According to PET-OMat-S (machine-learned potential), TiCuAg (I4mm) has a volume of 15.4 Å³ per atom.